crystal, system, theory, remark, C_Q(¹⁷O) [MHz]
amorphous InGaZnO4 with a low mass density of 5.24 g cm⁻³, "O atom (bonded to 2 In and 2 Zn; 3.04 Å from the defect) at an O vacancy holding two H (charge 0; as two H on metals; the missing O was bonded to 2 Ga and 1 Zn; nearest metals Ga at 1.7 Å, Ga at 1.9 Å, Zn at 3.4 Å, In at 3.9 Å and Ga at 4.1 Å)", HSE06 on r2SCAN geometries, such values missed their lab check; a learned potential made the glass, 3.84